the gas-phase ligand exchange HfI4 + TiCl4 → HfClI3 + TiCl3I / ωB97M-V//ωB97X-D3(BJ) (remark: not checked against measurements; a lower saddle may exist) / enthalpy of the singlet transition state for step 1 of 2 relative to the separated reactants at 298 K -11.9 kJ/mol
gas-phase reaction RuCp2 + Si(NH2)(OSiH3)3 → Ru(NH2)Cp + Si(OSiH3)3(cyclo[CHCHCHCHCH]), second reactant: a molecular model of an amino group on oxide; surface modeled: silicon oxynitride / ωB97M-V//ωB97X-D3(BJ) (remark: not checked against measurements; another of the model's groups binds in the highest saddle, which may lie too low) / enthalpy of the singlet transition state for step 2 of 2 relative to the separated reactants at 298 K 246.7 kJ/mol
gas-phase ligand exchange Ru(EtCp)(dmpd) + AlCl3 → Ru(EtCp)Cl + Al(dmpd)Cl2, dmpd: 2,4-dimethylpentadienyl / PW6B95-D3(BJ)//ωB97X-D3(BJ) (remark: not checked against measurements) / enthalpy of the singlet transition state for step 1 of 2 relative to the separated reactants at 298 K -44.0 kJ/mol
gas-phase ligand exchange NbH3Cp2 + AlCl3 → NbH3CpCl + AlCpCl2 / PBE0-D3(BJ)//ωB97X-D3(BJ) (remark: not checked against measurements) / enthalpy of the singlet transition state for step 2 of 2 relative to the separated reactants at 298 K 44.8 kJ/mol
the gas-phase silylation Ir(cod)Cp + SiH4 → Ir(SiH3)(cod) + CpH, cod: 1,5-cyclooctadiene / ωB97M-V//ωB97X-D3(BJ) (remark: not checked against measurements; a lower saddle may exist) / enthalpy of the singlet transition state for step 2 of 2 relative to the separated reactants at 298 K 119.0 kJ/mol
the gas-phase insertion SiH2I2 + GeH2 → GeH3SiHI2 / CCSD(T)//ωB97X-D3(BJ) (remark: the same calculation in ωB97M-V missed its lab check on activation energies; part of the path wasn't followed, so the barrier may be higher; its basis overbinds saddles with such heavy atoms, so the barrier is probably too low) / Δ‡H at 298 K referenced to the separated reactants (singlet reaction path) -28.6 kJ/mol